Computed values

HSE06 run on silicon dangling bond backed by two Si and one Ge near the interface of HfO2/SiO2 on Si0.75Ge0.25(001) biaxially strained to Si, 0.4 Å into the Si0.75Ge0.25 from interface 1, the upper (001) face of Si0.75Ge0.25 against SiO2, total charge 0, reaction: Si-H + HF → Si-F + H2 (remark: one path at one site in one model; the molecule starts bonded to another atom; not checked against measurements) finished: E(initial) w.r.t. isolated passivated site (q = 0) + gas-phase HF = -0.84 eV
ωB97M-V//r2SCAN+rVV10 with a CCSD(T) cluster correction run on α-cristobalite SiO2(101) with single silanols (one OH per surface Si) at 4.9 per nm², reaction O-ZnMe* + H → O-Zn(CH2)* + H2 (hydrogen abstraction by a radical; following O-H* + ZnMe2 → O-ZnMe* + CH4; the grafted Zn is bonded to one O of the surface), 1.63 nm² slab cell (remark: not checked against measurements) finished: barrier height referenced to the adsorbed state = 0.38 eV, TS energy vs. separated reactants = 0.38 eV, reverse barrier from the adsorbed products = 0.53 eV, overall barrier height, largest energy difference between any state and a later, higher one, counting desorption = 0.38 eV
PBEsol on r2SCAN geometries run on added Sc atom in a-La2O3, defect charge +3, ensemble average over cells (remark: not checked against measurements; a learned potential made the glass; a saddle is unconfirmed; a lower path may be missing; the glass settles at the lowest site, which raises the barrier) finished: migration barrier over 10 Å from the lowest-energy site = 7.55 eV
r²SCAN run on Si3Ge:Sb (P-4m2, [Sb] = 1.9×10²⁰ cm⁻³, 1.56% of Ge sites), ordered alloy supercell, periodic charge-neutral doping, pristine r2SCAN lattice constants, SOC not included (remark: not checked against measurements; the sampled k-points may miss some valleys) finished: EF − E_CBM of the pure host at equal electron concentration with a homogeneous compensating background charge = 0.225 eV
DD-PBE0 on HSE06 geometries run on AlN, Ca_Al–Mg_Al center, defect charge 0, total spin 1, approximate point group Cs (remark: the ground state is unsure) finished: combined contribution of all aluminum atoms to the net spin magnetisation = -0.01 electrons, combined contribution of all calcium atoms to the net spin magnetisation = 0.10 electrons, combined contribution of all magnesium atoms to the net spin magnetisation = 0.00 electrons, combined contribution of all nitrogen atoms to the net spin magnetisation = 1.91 electrons
r2SCAN+rVV10//rev-vdW-DF2 run on the reaction CH3N(CH)CH3* → N(CH3)2* + CH* on Al-terminated D023-ZrAl3(110) (remark: the same calculation in rev-vdW-DF2 missed its lab check) finished: forward activation barrier from the adsorbed reactant = 0.82 eV
optB88-vdW//rev-vdW-DF2 run on CH3 adsorbed on the Al(CH3)-precovered (6.6 nm⁻²), Al/Co-terminated CoAl(110) surface, simulation cell of 0.91 nm² in the surface plane (remark: the same calculation in rev-vdW-DF2 missed its lab check on clean surfaces; the layer rearranges into a higher form than its reference, and a lower one may exist) finished: ΔE_ads (negative for stable adsorption) = -1.27 eV, adsorption energy penalty vs. the clean surface (positive = weaker binding) = 0.90 eV
rev-vdW-DF2//r2SCAN+rVV10 run on amorphous Si2N2O with 1.7 NH2, 3.4 OH and 3.4 NH per nm², etch step (*NH)(*O)SiF2 + HF(g) → (*NH)SiF3 + *OH (HF breaking the Si-O back bond, with a neighbouring group of the surface as the proton's relay; once the site has reacted with 1 HF), at the Si that starts bonded to F at 1.58, F at 1.60, O at 1.62 and N at 1.68 Å, whose 1.62 Å bond breaks, 1.18 nm² cell (remark: r2SCAN+rVV10 missed its lab check on barriers; a higher saddle may lie on the way; its edge-sharing tetrahedra may be unusually reactive; one patch of a glass that a learned potential made; one site of one small amorphous model; the surface is metastable, as it has a lower form) finished: E_act (adsorbed reactants → TS) = 1.10 eV, ETS (relative to separated reactants) = 0.11 eV, reverse activation barrier measured from an intermediate state = 0.84 eV
HSE06-D3(BJ) run on bare (100) facet of MgO, band of the symmetric N-C stretch of CH3 bonded to N (one mode per cell) at the reacting site after the step SiMe3(NMe2) → SiMe3* + NMe2*, lateral cell size 1.4 nm² (remark: not checked against measurements; the product may have lower forms) finished: infrared band strength per cell for out-of-plane polarisation = 8.5 km/mol
harmonic transition-state theory on optB88-vdW//rev-vdW-DF2 run on SiH2I2* → SiHI2* + H* on Cl-precovered, Si-terminated NbSi2(10-12) (9.1 Cl/nm²), simulation cell of 1.53 nm² in the surface plane (remark: the same calculation in rev-vdW-DF2 missed its lab check on clean surfaces' barriers; the surface itself rearranges; the layer rearranges into a lower form than its reference; it may split as it lands; the layer has a lower arrangement that the search missed; counts from the reactant's rearranged layer; the top may be too high, as its layer is in a higher form than the reactant's; the search may have missed a lower arrangement of the layer; may include a further rebuilding of the surface) finished: log10(kf/s⁻¹) at 200 °C = -5.7, log10(kf/s⁻¹) at 300 °C = -2.4, log10(kf/s⁻¹) at 400 °C = 0.0
PBEsol ΔSCF on r2SCAN+rVV10 geometries run on hydroxylated m-HfO2(-111) with terminal and bridging OH coverages of 2.3 and 2.3 nm⁻², surface Hf atom (bonded to 6 O, and to O of the adsorbate; 1.8 Å below the adsorbate-free surface's top heavy atom) beside the adsorbed product of the step O-SiH2(NEt2)* + H2O → O-SiH2(OH)* + HNEt2 (earlier: SiH2(NEt2)2 binds at O-H and loses NEt2 as HNEt2), at a coverage of 0.76/nm² (remark: its lab check passed, but had no case like this; the product may have lower forms; less sure for a transition metal in a compound) finished: ΔEB(Hf 4f7/2) relative to the substrate line = 0.14 eV
r²SCAN run on NiSi in Pnma, C-H pair (C off-centre on a vacant Ni site and interstitial H), MnP type structure, 96-site supercell, 2.57 Å apart, sharing 1 host neighbour, C beside 4 Si and 1 Ni, H beside 2 Ni and 2 Si (remark: not checked against measurements; may include binding to the vacancy beside C; the interaction reaches far, so further shells and periodic images may matter) finished: binding energy Eb (positive values indicate an attractive interaction) = 0.083 eV
r2SCAN+rVV10 run on hydroxylated α-Al2O3(0001) (15.3 bridging OH/nm²), band of the C-O stretch of CO bonded to Ru (the higher in wavenumber of 2 such; one mode per cell) at the reacting site after the step Ru(chd)(CO)3 → Ru(chd)(CO)2* + CO (chd = 1,3-cyclohexadiene), lateral cell size 1.4 nm² (remark: such values missed their lab check in r2SCAN+rVV10; the product may have lower forms) finished: ν̃_harm = 2023 cm-1, harmonic wavenumber after deuteration (H → D) = 2022 cm-1
PBEsol run on Mg at the Σ13(510)[001] symmetric tilt GB in bcc Mo, solute coverage 1.32 atoms/nm² (remark: the same calculation in r2SCAN missed its lab check) finished: E_seg at the most stable site (reference: most stable site in bulk Mo, negative = bound) = -0.77 eV
B3LYP-D4/C-PCM run on first intermediate in the aqueous cleavage of the Si-N bond of Si(OH)3-NHSi(OH)3 (a cluster model of silicon nitride) by OH⁻ with N(CH3)4⁺, 3 further explicit waters, etchant at 1 mol/L, its parts already together, associative path; at this point: adduct finished: Si–N_LG distance (LG: leaving group) = 1.754 angstrom
HSE06 on r2SCAN geometries run on amorphous In2O3, In atom (bonded to 6 O at 2.10 to 2.33 Å), defect-free, melt-quenched sample 5 (remark: such values missed their lab check, which had only other elements; a learned potential made the glass) finished: C_Q (e²qQ/h) of ¹¹⁵In = 207 MHz